Computed values

Q: What does r2SCAN+rVV10 give for Pd_6 cluster on the clean m-HfO2(-111) surface (lowest heaped or upright form)?
A: The minimum Pd–Pd distance within the cluster is 2.54 Å, the nearest-neighbor distance to a surface O atom is 2.04 Å, the overall charge state of the cluster from Bader charge analysis is -0.03 e, the ms of the cluster (Hirshfeld, net) is 0.0 μB and the adhesion energy relative to the free cluster frozen in its supported geometry (positive = bound) is 6.82 eV.

Q: What does r2SCAN+rVV10 give for Pd_6 on hydroxylated α-Al2O3(0001) (15.3 bridging OH nm⁻²) (lowest heaped or upright form)?
A: The minimum Pd–Pd distance within the cluster is 2.55 Å, the nearest-neighbor distance to a surface O atom is 2.19 Å, the overall charge state of the cluster from Bader charge analysis is -0.04 e, the ms of the cluster (Hirshfeld, net) is 2.0 μB and the adhesion energy relative to the free cluster frozen in its supported geometry (positive = bound) is 2.76 eV.

Q: What does r2SCAN+rVV10 give for an Pd cluster (n = 5) deposited on α-cristobalite SiO2(101) with 4.9 Q³ (single) silanols per nm² (lowest heaped or upright form) (remark: may include a change of the surface itself; the program warned about an electronic state)?
A: The minimum Pd–Pd distance within the cluster is 2.53 Å, the nearest-neighbor distance to a surface O atom is 2.24 Å, the overall charge state of the cluster from Bader charge analysis is 0.09 e, the ms of the cluster (Hirshfeld, net) is 2.0 μB and the adhesion energy relative to the free cluster frozen in its supported geometry (positive = bound) is 1.90 eV.

Q: What does r2SCAN+rVV10 give for Pd_3 on clean TiN(100) (lowest flat-lying form)?
A: The minimum Pd–Pd distance within the cluster is 2.72 Å, the nearest-neighbor distance to a surface N atom is 2.04 Å, the overall charge state of the cluster from Bader charge analysis is -0.79 e, the ms of the cluster (Hirshfeld, net) is 0.0 μB and the adhesion energy relative to the free cluster frozen in its supported geometry (positive = bound) is 6.32 eV.

Q: What does r2SCAN+rVV10 give for Pd6 cluster on W(110) (lowest heaped or upright form)?
A: The minimum Pd–Pd distance within the cluster is 2.59 Å, the nearest-neighbor distance to a surface W atom is 2.50 Å, the overall charge state of the cluster from Bader charge analysis is -2.47 e, the ms of the cluster (Hirshfeld, net) is 0.0 μB and the adhesion energy relative to the free cluster frozen in its supported geometry (positive = bound) is 18.76 eV.

Task: estimate the r2SCAN+rVV10 result for Pd4 cluster adsorbed on monolayer MoS2 (lowest flat-lying form).
Answer: minimum Pd–Pd distance within the cluster 2.85 Å, nearest-neighbor distance to a surface S atom 2.25 Å, overall charge state of the cluster from Bader charge analysis 0.55 e, ms of the cluster (Hirshfeld, net) 0.0 μB and adhesion energy relative to the free cluster frozen in its supported geometry (positive = bound) 6.49 eV